Computed values

According to HSE06 on r2SCAN geometries, a hydroxyl's O at an O vacancy holding two H (charge +2) in amorphous In-Ga-Zn oxide (In:Ga:Zn = 4:1:1) (remark: such values missed their lab check; a learned potential made the glass; some sites include a lasting rearrangement of the glass) has a mean magnitude of the ¹⁷O quadrupolar coupling constant C_Q over 4 sites of 5.17 MHz, a 4-site minimum of the magnitude of C_Q = eQV_zz/h for O-17 of 3.21 MHz, a maximum absolute nuclear quadrupole coupling constant C_Q of oxygen-17 among 4 sites of 6.11 MHz and a variability (1 SD) in the magnitude of the ¹⁷O QCC (C_Q) across 4 sites of 1.32 MHz.
At the r2SCAN on r2SCAN+rVV10 geometries level, a C atom (bonded to H, N and C) of intact adsorbed pyrrole on hydroxylated (-111) face of monoclinic-phase HfO2 bearing 2.3 terminal and 2.3 bridging OH groups per square nanometer (coverage 0.76 per nm²) shows a C Bader charge (ground state) of 0.30 e, a Q_Bader of C (final state, incl. core-hole charge) of -0.74 e and an adsorbate Bader electron gain in the core-hole state (overstates charge transfer) of 0.14.